| Crystal | System | Method | Remark | Transition-state energy relative to the separated reactants [eV] | E<sub>a</sub> from the adsorbed state [eV] |
|---|---|---|---|---|---|
| amorphous SiO<sub>2</sub> with 4.1 OH per 100 Å² of surface | reaction [C11H19O2]* + HfCp(NMe2)3 → NMe2* + [C11H19O2]Hf(C5H5)(NMe2)2 (HfCp(NMe2)3 = (cyclopentadienyl)tris(dimethylamido)hafnium) at a full inhibitor layer of 2,2,6,6-tetramethyl-3,5-heptanedione (enol) (bound by Hthd + OH* → C11H19O2* + H2O; 1.4 per nm²), 1.45 nm² of surface per supercell | r2SCAN+rVV10 | not checked against measurements; from a constrained structure, not a true saddle; one patch of a glass that a learned potential made; the reference layer relaxed to a lower form; the slab has a lower form | 3.33 | 4.22 |